Calculated properties

Crystal & Symmetry & Case & Method & Remark & Result \\
\hline
HfMgO$_{6}$V$_{2}$ & R3 & - & DFT (PBEsol) & - & max. atomic spin moment m$_{s}$ 1.585 μB \\
Ta4WMo5 & P4/mmm & - & HSE06 hybrid DFT & - & calculated band-gap energy 0.00 eV \\
BiBrPo & P3m1 & sheet, 1 layer & HSE06+D3(BJ) & doubtful & valence band maximum below the vacuum level 5.69 eV \\
beta-LaS$_{2}$ & - & point defect $\mathrm{O_{S}}$ (site 2 of 3), 1 in 32 & GAM & doubtful: it includes the strain energy of another functional's geometry & substitutional energy -0.90 eV \\
Al$_{2}$LaY & P4/mmm & - & MS1 & doubtful: it includes the strain energy of another functional's geometry & formation energy from the elements -0.41 eV/atom \\
CuZn2P2O8 & P-1 & (001) surface, 12.3 Å film & BEEF-vdW & - & max. atomic spin moment m$_{s}$ 0.608 μB \\
In$_{5}$Ti$_{2}$ & - & (100) film, about 10 Å thick, with Ga for the outermost In & r2SCAN meta-GGA & - & density of electronic states g(E) within roughly 0.2 eV on either side of the Fermi level 0.628 states/eV per atom; DOS spin polarization near E$_{F}$ 14.27 %; max. atomic spin moment m$_{s}$ 1.129 μB \\
Mo$_{5}$Ta$_{3}$ & Im$\bar{3}$m & neutral point defect $\mathrm{V_{Ta}}$, 32-atom cell & r2SCAN meta-GGA & - & density of electronic states g(E) within roughly 0.4 eV on either side of the Fermi level 0.681 states/eV per atom \\